Simulation summary

Crystal	Symmetry	Functional	E_form [eV/atom]
Nb3PdS6	R-3	PBEsol	-1.01